DFT results

Sc₄RhZnGa₂ (space group No. 166) by r²SCAN -> cell parameter a 4.680 Å, c-axis lattice parameter 22.85 Å
beta-CuCNS (space group No. 186), Ca_Cu center, 1 in every 8 substituted by r²SCAN -> cell parameter a 3.839 Å, c-axis lattice parameter 11.15 Å, mean dopant–nearest-neighbour distance 2.217 Å, change in average atomic volume 4.938 %
Ba₂CuO₂F (space group No. 166) by r²SCAN -> cell parameter a 4.224 Å, c-axis lattice parameter 25.06 Å
Cd5S3Se2 (space group Cm) by r²SCAN -> cell parameter a 7.315 Å, lattice parameter b 21.16 Å, c-axis lattice parameter 4.226 Å
ordered GaAs₀.₇₅Sb₀.₂₅ (space group No. 25), Sn_As center (site 1 of 2), 1 in every 12 substituted by r²SCAN -> cell parameter a 4.106 Å, lattice parameter b 8.237 Å, c-axis lattice parameter 5.805 Å, avg. dopant–NN distance (4 neighbors) 2.587 Å, change in average atomic volume 1.478 %
ordered AlAs₀.₅Sb₀.₅ (space group No. 156) by r²SCAN -> cell parameter a 4.180 Å, c-axis lattice parameter 13.79 Å
In₂AlPSb₂ (space group No. 8), Mg_Al center (next to 2 P and 2 Sb), 1 in every 6 substituted by r²SCAN -> cell parameter a 14.50 Å, lattice parameter b 4.348 Å, c-axis lattice parameter 12.49 Å, avg. dopant–NN distance (4 neighbors) 2.695 Å, change in average atomic volume 0.675 %
Mg₅PdAl (space group No. 123) by r²SCAN -> cell parameter a 4.518 Å, c-axis lattice parameter 6.979 Å
Ga6PSb5 (space group P3m1), Se substituting for Sb (site 4 of 5), 1 in 15 by r²SCAN -> cell parameter a 4.241 Å, c-axis lattice parameter 20.99 Å, avg. dopant–NN distance (4 neighbors) 2.599 Å, change in average atomic volume -0.429 %
CoAgSb2 (space group P-3m1) by r²SCAN -> cell parameter a 4.070 Å, c-axis lattice parameter 5.599 Å, crystallographic density D_x 8.484 g/cc, average nearest-neighbor distance 2.638 Å, mean separation ⟨d⟩ between silver and its 8 closest neighbors 2.886 Å
Ga4Al2N3P3 (space group P2) by GGA-PBEsol -> cell parameter a 4.971 Å, lattice parameter b 4.934 Å, c-axis lattice parameter 7.827 Å
clinopyroxene MgGeO₃, B_Ge center, x_B = 12.5% by HSE06 -> cell parameter a 9.509 Å, lattice parameter b 8.965 Å, c-axis lattice parameter 5.109 Å, avg. dopant–NN distance (4 neighbors) 1.501 Å, change in average atomic volume -2.256 %
Ti₂Ni₂CuAl₅ (space group No. 127) by r²SCAN -> cell parameter a 8.695 Å, c-axis lattice parameter 3.752 Å, crystallographic density D_x 4.818 g/cc, average nearest-neighbor distance 2.460 Å, minimum distance between any two atoms 2.354 Å
Cd₃Hg₃SeTe₅ (space group No. 1) by r²SCAN -> cell parameter a 4.614 Å, lattice parameter b 7.949 Å, c-axis lattice parameter 12.14 Å
purple plague (AuAl₂), Sn_Au center, x_Sn = 5% by r²SCAN -> cell parameter a 6.028 Å, avg. dopant–NN distance (8 neighbors) 2.788 Å, change in average atomic volume 0.866 %
Fe₆Co₅Pd (space group No. 164), Au_Co center (site 3 of 3), 1 in every 15 substituted by GGA-PBEsol -> cell parameter a 4.025 Å, c-axis lattice parameter 9.955 Å, avg. dopant–NN distance (8 neighbors) 2.555 Å, change in average atomic volume 1.679 %
LaY₄Cu₅ (space group No. 123), Zr_Y center (site 2 of 2), 1 in every 16 substituted by r²SCAN -> cell parameter a 3.480 Å, c-axis lattice parameter 17.51 Å, avg. dopant–NN distance (8 neighbors) 2.765 Å, change in average atomic volume -1.020 %
Ag₉BS₆ (space group No. 1) by r²SCAN -> cell parameter a 7.466 Å, lattice parameter b 7.470 Å, c-axis lattice parameter 7.486 Å
Na₂AgCl₃ (space group No. 12) by r²SCAN -> cell parameter a 6.822 Å, lattice parameter b 11.77 Å, c-axis lattice parameter 3.957 Å
In₂AlP₃ (space group No. 8) by HSE06 -> cell parameter a 7.041 Å, lattice parameter b 12.20 Å, c-axis lattice parameter 7.044 Å, crystallographic density D_x 4.069 g/cc, average nearest-neighbor distance 2.438 Å, β angle of the conventional unit cell 109.4 deg
Ir₃Co₅ (space group No. 139), Al_Co center (next to 8 Co and 4 Ir), 1 in every 20 substituted by r²SCAN -> cell parameter a 5.276 Å, c-axis lattice parameter 7.222 Å, avg. dopant–NN distance (12 neighbors) 2.657 Å, change in average atomic volume 0.443 %
TiRuFeAl (space group No. 216), Cu_Ru center, 1 in every 8 substituted by GGA-PBEsol -> cell parameter a 5.902 Å, avg. dopant–NN distance (8 neighbors) 2.580 Å, change in average atomic volume -0.425 %
α-Fe by GGA-PBEsol -> cell parameter a 2.787 Å; vs measured: a = 2.867 Å (bcc, 298 K, X-ray diffraction)
YMn₂Pd₉ (space group No. 123), Li_Pd center (site 2 of 4), 1 in every 18 substituted by GGA-PBEsol (remark: not the ground state) -> cell parameter a 3.922 Å, c-axis lattice parameter 11.73 Å, avg. dopant–NN distance (12 neighbors) 2.735 Å, change in average atomic volume -0.413 %
HfZrCTe (space group P-3m1) by r²SCAN -> cell parameter a 3.541 Å, c-axis lattice parameter 13.18 Å, crystallographic density D_x 9.495 g/cc, average nearest-neighbor distance 2.497 Å, minimum distance between any two atoms 2.344 Å
PdGeS₃, Au_Pd center in a sheet, 1 in every 4 substituted by GGA-PBEsol -> cell parameter a 3.472 Å, lattice parameter b 5.974 Å, avg. dopant–NN distance (4 neighbors) 2.468 Å
ordered In₀.₂₅Al₀.₇₅P₀.₅Sb₀.₅ (space group No. 35), Se_Sb center, 1 in every 8 substituted by r²SCAN -> cell parameter a 8.252 Å, lattice parameter b 8.344 Å, c-axis lattice parameter 5.939 Å, avg. dopant–NN distance (4 neighbors) 2.598 Å, change in average atomic volume -1.423 %
Ca₂MgAsSb (space group No. 36), Sc_Ca center (9-fold site), 1 in every 12 substituted by r²SCAN -> cell parameter a 4.399 Å, lattice parameter b 16.51 Å, c-axis lattice parameter 7.558 Å, avg. dopant–NN distance (9 neighbors) 3.207 Å, change in average atomic volume -1.813 %
perovskite LaYO₃, Ce_La center, 1 in every 8 substituted by GGA-PBEsol -> cell parameter a 6.041 Å, lattice parameter b 8.465 Å, c-axis lattice parameter 5.836 Å, avg. dopant–NN distance (6 neighbors) 2.495 Å, change in average atomic volume -0.184 %
VAu₅ (space group No. 10) by r²SCAN -> cell parameter a 4.153 Å, lattice parameter b 4.067 Å, c-axis lattice parameter 6.470 Å, crystallographic density D_x 16.62 g/cc, average nearest-neighbor distance 2.850 Å, mean separation ⟨d⟩ between vanadium and its 12 closest neighbors 2.879 Å
LaInAl (space group No. 62) by r²SCAN -> cell parameter a 7.641 Å, lattice parameter b 4.648 Å, c-axis lattice parameter 8.844 Å
L21 TaCo₂Al, Pd_Ta center, 1 in every 8 substituted by GGA-PBEsol -> cell parameter a 5.868 Å, avg. dopant–NN distance (8 neighbors) 2.621 Å, change in average atomic volume -1.050 %